When K4PbU3O12 [Im-3m] is calculated with r2SCAN, the bulk elastic modulus is 105 GPa. We ran r2SCAN on CuAg14Au [Amm2] and found that its DOS at E_F is 0.23 per eV per atom. We ran r2SCAN on orthorhombic Mn1 Rh3 Ti2 [Cmmm] and found that its plasma frequency is 4.07 eV, its root-mean-square Fermi velocity is 4.30 ×10⁵ m/s, its product of resistivity and mean free path is 13.4 ×10⁻¹⁶ Ω m², its lowest free-carrier plasma energy is 3.02 eV, its largest intraband plasma frequency is 5.37 eV and its resistivity–mean free path product along the best axis is 7.61 ×10⁻¹⁶ Ω m². When monoclinic O2 Si1 [C2/m] is calculated with r2SCAN, the density is 1.71 g/cm^3. Measurements on O2 Si1 (amorphous, fused quartz fiber) find a density of 2.2 g/cm³.